Calculated properties

Calculations on ordered Hg0.5Zn0.5Se0.75Te0.25 in P-4m2, No. 115 with PET-OMat-S (machine-learned potential) (remark: without LO-TO splitting) yield a highest zone-center phonon of 194 cm-1. With r²SCAN, we obtain for Ag1 Br1 F3 Na3 in Pm-3m, No. 221 (remark: without LO-TO splitting) a highest zone-center phonon of 366 cm-1.